HSE06 predicts that a neutral vacancy on the Ba sublattice in BaCuSn [P6₃/mmc] (cell size N_atoms = 24) has a density of states within about 0.4 eV of the Fermi energy of 0.657 states/eV per atom.
PBEsol gives Ru replacing Fe in FeF₃ [I4₁/amd] (1-in-8 replacement) a substitution energy E_sub of 2.30 eV.
PBEsol predicts that Fe₂Co₅Ni₂Si [P4/mmm] has a total magnetic moment per atom of 1.20 Bohr magnetons per atom.
WC predicts that P substituting for As in Ca2Rh2As [P-1] (1 in 6) (remark: doubtful: it includes the strain energy of another functional's geometry) has a substitution energy E_sub of -0.52 eV.
r2SCAN gives the (001) surface of Ca4IrPt [C2/c] (5.2 Å film) a surface energy γ of 0.53 J/m2.
PET-OMat-S (machine-learned potential) predicts that Cs2Fe4SbP3 [Amm2] has a heat of formation of -0.36 eV per atom.
MS0 gives a neutral Ag-on-Co antisite in Co2AgAl4 [R-3m] (28-atom cell, from the pure elements) (remark: doubtful: it includes the strain energy of another functional's geometry) a formation energy E_f of 0.27 eV.
HSE06 predicts that a (100) slab of PdAu₂Sn₆ [C2/m] (slab thickness = 10.1 Å) (remark: doubtful: it includes the strain energy of another functional's geometry) has a surface energy γ of 0.64 J/m2.
rev-vdW-DF2 gives Mo₂ReS₄Se₂ [Cm] a heat of formation of -0.71 eV per atom.
PBEsol predicts that a (112̄0) slab of Ir₃Co₄ [R3̄m] (slab thickness = 3.9 Å) has a total magnetic moment per atom of 1.01 Bohr magnetons per atom.
HSE06 gives Ge substituting for C (site 7 of 7) in TaSi6C7 [R3m] (3.57% Ge) a density of states within about 0.4 eV of the Fermi energy of 0.122 states/eV per atom.
MS-PBEl gives a neutral Hf-on-Ti antisite defect in HfTiN₂ [P6₃/mmc] (relative to the pure elements, supercell of 32 atoms) (remark: doubtful: it includes the strain energy of another functional's geometry) a formation energy E_f of -0.11 eV.
r2SCAN gives a neutral vacancy on the N sublattice (6-fold site) in ScZr₆N₈ [Fm3̄m] (relative to the pure elements, supercell of 30 atoms) a formation energy E_f of 4.38 eV.
PBEsol+DMFT predicts that a substitutional Ni dopant in hcp Fe [P6₃/mmc] (1-in-36 replacement) has a long-time d-shell moment in the paramagnet (maximum over sites) of 1.697 μB and a largest instantaneous d-shell moment m_inst of 2.373 μB.
HSEsol predicts that a (110) slab of orthorhombic PbCl₂ (slab thickness = 3.6 Å) has an EA of 2.93 eV.
PBEsol gives a neutral vacancy on the Br sublattice in Cs₂KCrBr₆ [Fm3̄m] (cell size N_atoms = 30) a maximum change in position of a host atom of 0.376 angstrom.
revTPSS predicts that AgAu₃Al₄O₈ [Imm2] (remark: doubtful: it includes the strain energy of another functional's geometry) has a heat of formation of -1.92 eV per atom.
rVV10 predicts that Te replacing Cl (2-fold site) in NbCl₃I [C2/m] (1-in-18 replacement) has an a-axis length of 12.61 angstrom, a unit cell dimension b of 7.339 angstrom, a unit cell dimension c of 8.100 angstrom, an average nearest-neighbor distance at the 2-coordinate dopant site of 2.704 angstrom and a relative change in volume per atom of 1.504 %.
HSE06 predicts that a neutral Mg-on-Pd antisite defect in Mg₁₀LaPd₂ [P1̄] (cell size N_atoms = 26) has a density of states within about 0.4 eV of the Fermi energy of 0.432 states/eV per atom.
LDA gives Zr₂ZnO [Cmcm] a density of states within about 0.4 eV of the Fermi energy of 0.520 states/eV per atom.
HSE06 predicts that C replacing N (site 2 of 7) in Zr₂Ti₄VN₇ [Imm2] (14.3% C substitution) has a density of states within about 0.4 eV of the Fermi energy of 0.329 states/eV per atom.
r2SCAN+SOC predicts that neutral interstitial Se in Sc₄BiSe₃ [Pmmm] (cell size N_atoms = 32) has a density of states within about 0.4 eV of the Fermi energy of 0.513 states/eV per atom.
HISS predicts that a (112̄0) slab of Be₂HgZnTe₄ [P3m1] (slab thickness = 8.3 Å) has an EA of 3.19 eV.
r2SCAN gives Zr replacing Nb in beta-Nb₂C (1-in-18 replacement) a density of states within about 0.4 eV of the Fermi energy of 0.489 states/eV per atom.